GGA-PBEsol gives the (001) facet of La3P2Pt3 (Cmcm) (slab thickness = 7.7 Å) a density of states within about 0.2 eV of the Fermi energy of 0.657 states/eV per atom.

GGA-PBEsol predicts that Fe2RuZr3 (P4/mmm) has a magnetic moment per atom of 0.0 μB per atom.

HISS predicts that the (100) facet of Br5Cs2MoO (I4mm) (slab thickness = 3.7 Å) has a VBM depth below vacuum of 7.2 eV.

HSE gives the (100) surface of BaInP (Pnma) (3.8 Å film) a calculated band gap of 0.7 eV.

vdW-DF2 gives the (11-20) facet of BaCoLa2 (R-3m) (slab thickness = 8.1 Å) (remark: doubtful: it includes the strain energy of another functional's geometry) an E_surf of 0.6 J m-2.

revPBE0 predicts that the neutral V_Rb defect in Cs2CuK2RbSb2 (R-3m) (cell size N_atoms = 32) (remark: doubtful: the cell, or its vacuum, may be too small for this result) has a calculated maximum gap around the Fermi energy of 1.563 eV and a calculated electronic gap between occupied and empty levels of 0.712 eV.

r2SCAN+rVV10 gives Br2I6NbTa (C2) a mean atomic volume of 34 Å³/atom.

MACE-MPA-0 (machine-learned potential) predicts that a neutral Al vacancy (site 2 of 4) in InGaAl4P6 (P3m1) (36-atom cell, from the pure elements) has a ΔE_f of 3.8 eV.

HISS predicts that Zr5Cu3 (P4/mmm) has a density of states within about 0.4 eV of the Fermi energy of 0.655 states/eV per atom.

DFT-LDA gives the (010) facet of Ag2SSe2Sn (Cmc21) (slab thickness = 10.9 Å) a CBM depth below vacuum of 5.1 eV.

HSE06+D3 predicts that Te3SeO8 (Pm) has a D_calc of 5.305 g/cm³, an average nearest-neighbor distance of 1.798 Å, a lattice constant b of 5.248 Å, a lattice constant c of 8.128 Å, a β (conventional cell) of 90.75 degrees and a mean separation ⟨d⟩ between tellurium and its 3 closest neighbors of 1.897 Å.

PBEsol+DMFT gives YNiB4 (I4/mmm) a maximum PM-phase persistent d-shell moment of 0.061 Bohr magnetons and a maximum instantaneous local moment of a d shell of 1.066 Bohr magnetons.